DFT results

When Al diffusion along the Σ17 (530)[001] symmetric tilt grain boundary in bcc Mo is calculated with PBEsol (remark: the same calculation in r2SCAN missed its lab check), the activation enthalpy of diffusion in the [001] direction, including any defect formation enthalpy is 2.45 eV and the activation enthalpy of diffusion in the [3-50] direction, including any defect formation enthalpy is 2.90 eV. We ran RPBE on Ge diffusing along the Rh(111)/TiN(111) CSL interface (Ti termination) (16:13 coincidence cell, rotation angle 13.9°, TiN strained by -0.4% and -0.4%) (remark: the same calculation in r2SCAN missed its lab check; an idealized interface; metastable, as the host can rebuild around the defect) and found that its activation enthalpy of diffusion in the [-101] direction, including any defect formation enthalpy is 2.61 eV, its activation enthalpy of diffusion in the [1-21] direction, including any defect formation enthalpy is 2.61 eV, its minimum activation energy over directions, referenced to bulk diffusion is -0.25 eV and its Q_gb,min − Q_bulk + E_seg is -0.35 eV. When Mn diffusion along the coherent interface of Cu(111) with two sheets of h-BN (1:1 coincidence cell, rotation angle 0°, BN strained by 0.7% and 0.7%) is calculated with RPBE+D4 (remark: the same calculation in r2SCAN missed its lab check; an idealized interface), the activation enthalpy of diffusion in the [-101] direction, including any defect formation enthalpy is 1.42 eV and the activation enthalpy of diffusion in the [1-21] direction, including any defect formation enthalpy is 1.42 eV. When volume diffusion of O in fcc Au is calculated with RPBE (remark: the same calculation in r2SCAN missed its lab check), the activation enthalpy of diffusion, including any defect formation enthalpy is 0.56 eV. We ran PBEsol on Ir diffusion in bulk hcp Ru (remark: the same calculation in r2SCAN missed its lab check) and found that its activation enthalpy of diffusion, including any defect formation enthalpy is 5.70 eV. When H diffusion along the coincidence interface of Mo(110) with Si-terminated 3C-SiC(111) (matched at 6:5 surface cells, rotated by 19.5°, SiC strained by 2.3% and 0.2%) is calculated with PBEsol (remark: the same calculation in r2SCAN missed its lab check; an idealized interface), the activation enthalpy of diffusion in the [-111] direction, including any defect formation enthalpy is 0.51 eV, the activation enthalpy of diffusion in the [1-12] direction, including any defect formation enthalpy is 0.51 eV, the minimum activation energy over directions, referenced to bulk diffusion is 0.35 eV and the Q_gb,min − Q_bulk + E_seg is -0.44 eV. We ran r²SCAN on lattice diffusion of Co in Ir (remark: this method missed its lab check) and found that its activation enthalpy of diffusion, including any defect formation enthalpy is 4.07 eV. We ran RPBE on bcc Nb Σ9 (114)[1-10] symmetric tilt grain boundary, O diffusion (remark: the same calculation in r2SCAN missed its lab check) and found that its activation enthalpy of diffusion in the [1-10] direction, including any defect formation enthalpy is 0.91 eV, its activation enthalpy of diffusion in the [22-1] direction, including any defect formation enthalpy is 1.03 eV, its minimum activation energy over directions, referenced to bulk diffusion is -0.02 eV and its Q_gb,min − Q_bulk + E_seg is 0.02 eV. We ran PBEsol on Cu diffusing along the Al(111)/TiN(111) CSL interface (N termination) (13:12 coincidence cell, rotation angle 16.1°, TiN strained by -1.7% and -1.7%) (remark: the same calculation in r2SCAN missed its lab check; an idealized interface; the clean interface may be only metastable) and found that its activation enthalpy of diffusion in the [-101] direction, including any defect formation enthalpy is 1.15 eV, its activation enthalpy of diffusion in the [1-21] direction, including any defect formation enthalpy is 1.15 eV, its minimum activation energy over directions, referenced to bulk diffusion is -0.19 eV and its Q_gb,min − Q_bulk + E_seg is -0.46 eV. We ran RPBE on Ag diffusion in bulk Cu (remark: the same calculation in r2SCAN missed its lab check) and found that its activation enthalpy of diffusion, including any defect formation enthalpy is 1.56 eV. We ran PBEsol on grain boundary diffusion of Co along the Σ5 (310)[001] symmetric tilt grain boundary in fcc Rh (remark: the same calculation in r2SCAN missed its lab check; may depend on the cell's width) and found that its activation enthalpy of diffusion in the [001] direction, including any defect formation enthalpy is 2.11 eV, its activation enthalpy of diffusion in the [1-30] direction, including any defect formation enthalpy is 1.68 eV, its minimum activation energy over directions, referenced to bulk diffusion is -2.11 eV and its Q_gb,min − Q_bulk + E_seg is -2.30 eV. We ran r²SCAN on Cu self-diffusion along the coincidence interface of Cu(111) with N-terminated TiN(111) (4:3 coincidence cell, rotation angle 30°, TiN strained by -2.4% and -2.4%) (remark: this method missed its lab check; an idealized interface) and found that its activation enthalpy of diffusion in the [-101] direction, including any defect formation enthalpy is 0.77 eV and its activation enthalpy of diffusion in the [1-21] direction, including any defect formation enthalpy is 0.77 eV. When B diffusion along the Σ11 (113)[1-10] symmetric tilt grain boundary in bcc W is calculated with PBEsol (remark: the same calculation in r2SCAN missed its lab check), the activation enthalpy of diffusion in the [1-10] direction, including any defect formation enthalpy is 2.33 eV, the activation enthalpy of diffusion in the [33-2] direction, including any defect formation enthalpy is 5.56 eV, the minimum activation energy over directions, referenced to bulk diffusion is 0.73 eV and the Q_gb,min − Q_bulk + E_seg is -3.70 eV. We ran RPBE+D4 on H diffusion along the coincidence interface of Mo(110) with two sheets of graphene (16:22 surface unit cell match, twist angle 6.2°, graphene strain -0.1% and -2.6%) (remark: the same calculation in r2SCAN missed its lab check; an idealized interface; its electronic state is unsure; its dispersion energy is unsure) and found that its activation enthalpy of diffusion in the [-111] direction, including any defect formation enthalpy is 0.27 eV, its activation enthalpy of diffusion in the [1-12] direction, including any defect formation enthalpy is 0.27 eV, its minimum activation energy over directions, referenced to bulk diffusion is 0.12 eV and its Q_gb,min − Q_bulk + E_seg is -0.67 eV. We ran r²SCAN on Zn diffusion along the coincidence interface of Ru(0001) with Ti-terminated TiN(111) (matched at 16:13 surface cells, rotated by 13.9°, TiN strained by 0.3% and 0.3%) (remark: this method missed its lab check; an idealized interface) and found that its activation enthalpy of diffusion in the [2-1-10] direction, including any defect formation enthalpy is 3.61 eV, its activation enthalpy of diffusion in the [01-10] direction, including any defect formation enthalpy is 3.61 eV, its minimum activation energy over directions, referenced to bulk diffusion is -1.11 eV and its Q_gb,min − Q_bulk + E_seg is -1.63 eV. When sulfur diffusion along the CSL heterointerface of Mo(110) and Ti-terminated TiN(111) (14:13 coincidence cell, rotation angle 0.8°, TiN strained by 0.2% and -2.7%) is calculated with RPBE (remark: the same calculation in r2SCAN missed its lab check; an idealized interface), the activation enthalpy of diffusion in the [-111] direction, including any defect formation enthalpy is 2.35 eV, the activation enthalpy of diffusion in the [1-12] direction, including any defect formation enthalpy is 2.35 eV, the minimum activation energy over directions, referenced to bulk diffusion is -0.39 eV and the Q_gb,min − Q_bulk + E_seg is -1.68 eV. We ran r²SCAN on C diffusion along the coincidence interface of Ru(0001) with Si-terminated 3C-SiC(111) (matched at 4:3 surface cells, rotated by 30°, SiC strained by 1.4% and 1.4%) (remark: this method missed its lab check; an idealized interface) and found that its activation enthalpy of diffusion in the [2-1-10] direction, including any defect formation enthalpy is 1.28 eV, its activation enthalpy of diffusion in the [01-10] direction, including any defect formation enthalpy is 1.28 eV, its minimum activation energy over directions, referenced to bulk diffusion is -0.18 eV and its Q_gb,min − Q_bulk + E_seg is -0.82 eV. We ran RPBE on C diffusion along the Σ11 (113)[1-10] symmetric tilt grain boundary in fcc Ag (remark: the same calculation in r2SCAN missed its lab check) and found that its activation enthalpy of diffusion in the [1-10] direction, including any defect formation enthalpy is 0.60 eV, its activation enthalpy of diffusion in the [33-2] direction, including any defect formation enthalpy is 0.78 eV, its minimum activation energy over directions, referenced to bulk diffusion is -0.11 eV and its Q_gb,min − Q_bulk + E_seg is -0.29 eV. We ran r²SCAN on O diffusion along the coherent interface of W(001) with TiN(001) (matched at 1:1 surface cells, rotated by 0°, TiN strained by 5.9% and 5.9%) (remark: this method missed its lab check; an idealized interface) and found that its activation enthalpy of diffusion in the [010] direction, including any defect formation enthalpy is 0.41 eV, its activation enthalpy of diffusion in the [-100] direction, including any defect formation enthalpy is 0.41 eV, its minimum activation energy over directions, referenced to bulk diffusion is 0.24 eV and its Q_gb,min − Q_bulk + E_seg is -1.38 eV. We ran RPBE on N interface diffusion at the Ir(111) ∥ α-quartz SiO2(0001) CSL interface (O-terminated) (13:4 coincidence cell, rotation angle 13.9°, SiO2 strained by -0.4% and -0.4%) (remark: the same calculation in r2SCAN missed its lab check; an idealized interface; some host atoms leave their sites in the lowest form) and found that its activation enthalpy of diffusion in the [-101] direction, including any defect formation enthalpy is 1.66 eV, its activation enthalpy of diffusion in the [1-21] direction, including any defect formation enthalpy is 1.66 eV, its minimum activation energy over directions, referenced to bulk diffusion is -0.35 eV and its Q_gb,min − Q_bulk + E_seg is -2.23 eV. We ran PBEsol on S diffusion along the coincidence interface of Cu(111) with Ta-terminated WC-type TaN(0001) (matched at 4:3 surface cells, rotated by 30°, TaN strained by -0.6% and -0.6%) (remark: the same calculation in r2SCAN missed its lab check; an idealized interface; may depend on the cell's width) and found that its activation enthalpy of diffusion in the [-101] direction, including any defect formation enthalpy is 0.77 eV, its activation enthalpy of diffusion in the [1-21] direction, including any defect formation enthalpy is 0.77 eV, its minimum activation energy over directions, referenced to bulk diffusion is -0.84 eV and its Q_gb,min − Q_bulk + E_seg is -1.74 eV. When interfacial diffusion of F at the Rh(111)/β-Si3N4(0001) coincidence interface (25:3 coincidence cell, rotation angle 30°, Si3N4 strained by 2% and 2%) is calculated with PBEsol (remark: the same calculation in r2SCAN missed its lab check; an idealized interface; metastable, as the host can rebuild around the defect), the activation enthalpy of diffusion in the [-101] direction, including any defect formation enthalpy is 1.76 eV, the activation enthalpy of diffusion in the [1-21] direction, including any defect formation enthalpy is 1.76 eV, the minimum activation energy over directions, referenced to bulk diffusion is -0.70 eV and the Q_gb,min − Q_bulk + E_seg is -3.87 eV. We ran r²SCAN on Mg diffusion along the Σ19 (331)[1-10] symmetric tilt grain boundary in fcc Al (remark: this method missed its lab check) and found that its activation enthalpy of diffusion in the [1-10] direction, including any defect formation enthalpy is 1.08 eV and its activation enthalpy of diffusion in the [11-6] direction, including any defect formation enthalpy is 1.42 eV. We ran r²SCAN on Zn diffusion along the coincidence interface of Cu(111) with O-terminated α-quartz SiO2(0001) (matched at 4:1 surface cells, rotated by 0°, SiO2 strained by 2.8% and 2.8%) (remark: this method missed its lab check; an idealized interface; may depend on the cell's width) and found that its activation enthalpy of diffusion in the [-101] direction, including any defect formation enthalpy is 1.11 eV, its activation enthalpy of diffusion in the [1-21] direction, including any defect formation enthalpy is 1.11 eV, its minimum activation energy over directions, referenced to bulk diffusion is -0.80 eV and its Q_gb,min − Q_bulk + E_seg is -1.21 eV.